{"formula": "Au5 Ba1", "sg": "P6/mmm, no. 191", "case": "+4.5% uniaxial strain along [1-100]", "xc": "r2SCAN meta-GGA", "total energy per atom referenced to zero strain [meV/atom]": 2.351, "uniaxial tensile stress (negative in compression) [GPa]": 1.258}
{"formula": "Pt3 S1 Se4 Te1", "case": "2D slab, +1.6% uniaxial strain along a shortest lattice vector", "xc": "DFT (PBEsol)", "total energy per atom referenced to zero strain [meV/atom]": 2.101, "uniaxial stress as force per unit width (positive for tension) [N/m]": 1.086}
{"formula": "Fe2 Mn1 Ni5 Pt4", "sg": "P4mm, no. 99", "case": "+3% uniaxial strain along [001], other dimensions held", "xc": "DFT (PBEsol)", "remark": "doubtful", "total energy per atom referenced to zero strain [meV/atom]": 9.770}
{"formula": "Al1 Ga2 Sb3", "sg": "Pm, no. 6", "case": "+1% uniaxial strain along [001]", "xc": "DFT (PBEsol)", "total energy per atom referenced to zero strain [meV/atom]": 0.709, "uniaxial tensile stress (negative in compression) [GPa]": 0.881}
{"formula": "Lu1 O3 Sc1", "sg": "P3m1, no. 156", "case": "-2% uniaxial strain along [1-100]", "xc": "DFT (PBEsol)", "total energy per atom referenced to zero strain [meV/atom]": 0.415, "uniaxial tensile stress (negative in compression) [GPa]": -0.843}
{"formula": "Al5 W1", "sg": "P6₃22, no. 182", "case": "+1.6% uniaxial strain along [0001]", "xc": "EAM (force field)", "total energy per atom referenced to zero strain [meV/atom]": 1.144, "uniaxial tensile stress (negative in compression) [GPa]": 1.334}
{"formula": "aluminum chloride", "sg": "C2/m, no. 12", "case": "-1% uniaxial strain along [010]", "xc": "PBEsol+D3", "total energy per atom referenced to zero strain [meV/atom]": 0.500, "uniaxial tensile stress (negative in compression) [GPa]": -0.797}
{"formula": "Ga4Al2PAs5", "sg": "Cm", "case": "-1.5% biaxial strain in the (100) plane", "xc": "GFN1-xTB (tight binding)", "total energy per atom referenced to zero strain [meV/atom]": 4.220, "average in-plane normal stress (+ tensile, − compressive) [GPa]": -2.039}